First-principles data

ScBH [R-3m] by r2SCAN meta-GGA → volume 9.4 Å³ per atom